First-principles data

DFT (r2SCAN) run on Ge₃₂Y₁₅ (space group P321) finished: weighted surface energy γ̄ (Wulff shape) = 0.59 J/m^2, area fraction of the dominant facet family in the Wulff shape = 56 %, flatness of the minimum-surface-energy crystal shape = 2.35, elongation of the equilibrium crystal shape = 1, sphericity of the Wulff shape = 0.79, formation energy E_f of 5 nm NPs = -0.489 eV per atom
r2SCAN+U run on RaCu2O4 (space group P4/mnc) finished: weighted surface energy γ̄ (Wulff shape) = 0.52 J/m^2, area fraction of the dominant facet family in the Wulff shape = 81 %, flatness of the minimum-surface-energy crystal shape = 1, elongation of the equilibrium crystal shape = 2.74, sphericity of the Wulff shape = 0.76, formation energy E_f of 5 nm NPs = -1.247 eV per atom